ZnPb<sub>2</sub>Se<sub>2</sub>Te (I-4m2) / MS-B86bl (remark: doubtful: the gap is so narrow that the bands may be crossed or inverted) / calculated minimum direct band gap 0.795 eV
C<sub>8</sub>H<sub>26</sub>Al<sub>2</sub>N<sub>4</sub> (P-1), under 6 GPa / rVV10 / calculated minimum direct band gap 3.840 eV
CuEu (P6<sub>3</sub>/mmc) / optPBE-vdW / DOS within ~0.2 eV of E<sub>F</sub> 1.581 states/eV per atom / spin polarization near the Fermi level 68.40 % / maximum site-projected spin moment 6.647 Bohr magnetons
HgCd<sub>4</sub>Te<sub>2</sub>Se<sub>3</sub> (Cm), under biaxial strain of -1.5% in the (100) plane / PBEsol / V/N 30.2 A^3/atom
MoSnSe<sub>4</sub> (Cm), under 2 GPa / r²SCAN+rVV10 / ΔV/V -4.666 %
NaLi2AcP2 (P-3m1), +1.6% uniaxial strain along [0001], other dimensions held / PBEsol / 50th-percentile optical transition energy 3.445 eV / strain-induced change in total energy 1.287 meV atom⁻¹ / uniaxial stress (+ tensile, − compressive) 1.382 GPa
PtNiCu2Al6 (P3m1), +1% biaxial strain in the (0001) plane, other dimensions held / EAM (force field) / strain-induced change in total energy 1.894 meV atom⁻¹ / direction-averaged in-plane stress σ<sub>ip</sub> (positive for tension) 1.844 GPa
AlPt<sub>6</sub>Co (P4/mmm) / PET-OMat-S (machine-learned potential) / Hill shear modulus 74.23 GPa / VRH Young's modulus 199.6 GPa / elastic constant C<sub>11</sub> 284.3 GPa / elastic constant C<sub>12</sub> 179.5 GPa / elastic constant C<sub>13</sub> 178.1 GPa / elastic constant C<sub>33</sub> 287.2 GPa
Zn<sub>2</sub>HgBa (R3m) / PET-MAD-S 1.6 (machine-learned potential) / elastic constant C<sub>44</sub> 14.91 GPa / Voigt-Reuss-Hill Poisson ratio ν<sub>VRH</sub> 0.323 / longitudinal wave velocity of the polycrystalline aggregate 2.903 km/s / polycrystalline transverse sound velocity 1.486 km/s / Debye temperature from elastic constants 165.8 K
C<sub>6</sub>H<sub>28</sub>N<sub>6</sub>S<sub>6</sub>Sn<sub>2</sub> (P-1) / PBEsol (remark: without LO-TO splitting) / highest phonon wavenumber at q = 0 (without LO–TO splitting) 3305 cm^-1
AgInSeTe (R3m), +2.4% biaxial strain in the (0001) plane, other dimensions held / TM (remark: doubtful) / ⟨v<sub>F</sub>⟩ 3.255 10⁵ m/s
CTl<sub>4</sub>Cl<sub>6</sub>O (R3m) / r²SCAN+rVV10 / V/N 27.8 A^3/atom
ZrSi2 (P6422) / HSE06 / calculated band gap E<sub>g</sub> 0.00 eV [experiment: ZrSi2 (phase not stated): band gap 0 eV (metallic, no gap)]
MgTi4N5 (Immm) / PBEsol / Debye temperature from elastic constants 979.4 K
TaRuPb<sub>2</sub>O<sub>6</sub> (P4/mmm), under 15 GPa / HSEsol / maximum site-projected spin moment 0.764 Bohr magnetons
SnAg<sub>4</sub>Sb (P4mm) / r2SCAN (remark: without LO-TO splitting) / highest phonon wavenumber at q = 0 (without LO–TO splitting) 142 cm^-1
B1 cadmium oxide / TASK / strong optical absorption onset E<sub>onset</sub> at 10 μm⁻¹ 2.921 eV / optical reflectivity at a wavelength of 589 nm 16.86 % / refractive index n (λ = 589 nm) 2.393 / optical extinction coefficient at a wavelength of 589 nm 0.043 / refractive index n (λ = 193 nm) 1.893 / optical extinction coefficient at a wavelength of 193 nm 0.900 [experiment: refractive index 2.49 (NaCl type, average over various wavelengths)]
half-Heusler NiErSb, under biaxial strain of +2% in the (110) plane / HSE06 / magnetization M 1.00 Bohr magnetons per atom
Cu<sub>2</sub>SrSiS<sub>4</sub> (P-42c) / PET-OMat-S (machine-learned potential) / V/N 21.5 A^3/atom
Al<sub>2</sub>Mg<sub>6</sub>Sr (P4/mmm) / PET-OMAD-S (machine-learned potential) / Hill shear modulus 18.46 GPa / VRH Young's modulus 47.44 GPa / elastic constant C<sub>11</sub> 54.02 GPa / elastic constant C<sub>12</sub> 22.81 GPa / elastic constant C<sub>13</sub> 32.70 GPa / elastic constant C<sub>33</sub> 46.31 GPa
C<sub>2</sub>H<sub>4</sub>N<sub>2</sub>O<sub>2</sub> (P2<sub>1</sub>/c) / DD-RSH-CAM / calculated band gap E<sub>g</sub> 7.18 eV
Ga<sub>6</sub>P<sub>2</sub>AsSb<sub>3</sub> (P3m1), under biaxial strain of +1% in the (0001) plane / HSE06 / calculated minimum direct band gap 0.256 eV / strain-induced change in total energy 2.055 meV atom⁻¹ / direction-averaged in-plane stress σ<sub>ip</sub> (positive for tension) 1.437 GPa
Sn2Zn3Te2O3 (P1) / PBEsol / V/N 20.0 A^3/atom
Cd4Sn4PNAs6 (P1) / SevenNet-0+D3(BJ) (machine-learned potential) / minimum optical phonon frequency ω<sub>min</sub> at the Γ point (imaginary modes negative) 29.42 cm^-1